ordered Sc$_4$Pt$_2$CuZn$_{0.5}$Cd$_{0.5}$ in P2/m, #10, -2.4% biaxial strain in the (001) plane, other dimensions held
functional: DFT (r2SCAN)
average nearest-neighbor distance: 2.751 Å
distance from platinum to the closest atom in its first coordination shell: 2.735 Å
first-shell Pt bond distance (max.): 3.291 Å

ordered ZrNbAl$_{0.5}$Ga$_{0.5}$ in I4mm, #107
functional: DFT (PBEsol)
formation enthalpy: -0.4 eV/atom

Mg$_3$PbH$_2$ in Cmcm, #63
functional: hybrid DFT (HSE06)
remark: without LO-TO splitting
ω$_{max}$(Γ): 1310 cm^-1

Co4Ni in Immm
functional: vdW-DF-cx
computed E$_{gap}$: 0.0 eV

Si$_2$H$_8$N$_2$ in P2$_1$/c, #14
functional: HSE06+D3
mean bond length between the Si site and its 2 nearest neighbours: 1.488 Å

K2TiWN4 in I-4
functional: DFT (PBEsol)
θ$_D$^el: 322.5 K

TiCuNiGa in F$\bar{4}$3m, #216
functional: DFT (r2SCAN)
mean density of states in a window of roughly ±0.2 eV centred on E$_F$: 0.431 states/eV per atom
average Fermi velocity: 3.410 10⁵ m/s
modulus of rigidity (Hill average): 57.36 GPa
VRH-averaged elastic modulus E: 154.5 GPa
elastic stiffness c11: 197.8 GPa
elastic stiffness c12: 152.8 GPa

B20 PtAl in P2$_1$3, #198, +1.5% uniaxial strain along [110], other dimensions held
functional: DFT (r2SCAN)
average nearest-neighbor distance: 2.606 Å
distance from platinum to the closest atom in its first coordination shell: 2.602 Å
first-shell Pt bond distance (max.): 2.652 Å